DFT results

crystal  system  theory  remark  energy of the heaped or upright form less the flat-lying form [eV]
cluster of 6 Ru atoms on a WS2 monolayer  no reaction with the surface  r2SCAN+rVV10  this method missed its lab check; its magnetic state differs between methods; the flat form isn't level  -2.24
Mo_2 cluster on low-cristobalite SiO2(101) with 4.9 single silanol groups per square nanometre  no reaction with the surface  GGA-PBEsol  the same calculation in r2SCAN+rVV10 missed its lab check; may include a change of the surface itself; rests on an intact structure that is metastable against reacting with the surface  -0.23
Bi_4 cluster adsorbed on Ru(0001)  no reaction with the surface  RPBE  the same calculation in r2SCAN+rVV10 missed its lab check; a larger cell may hold a lower, longer shape  3.07
clean RuAl(110) surface with an adsorbed Ru_4 cluster  no reaction with the surface  RPBE  the same calculation in r2SCAN+rVV10 missed its lab check  1.58
a 4-atom Bi cluster on bare monoclinic HfO2(-111)  unreacted with the surface  GGA-PBEsol  the same calculation in r2SCAN+rVV10 missed its lab check  -0.92
In_4 cluster adsorbed on Ta(110)  no reaction with the surface  GGA-PBEsol  the same calculation in r2SCAN+rVV10 missed its lab check  0.73
clean TaC(100) surface with an adsorbed Ti_4 cluster  no reaction with the surface  RPBE  the same calculation in r2SCAN+rVV10 missed its lab check; its magnetic state differs between methods  2.25
clean MgO(100) surface with an adsorbed Co_2 cluster  no reaction with the surface  GGA-PBEsol  the same calculation in r2SCAN+rVV10 missed its lab check  0.43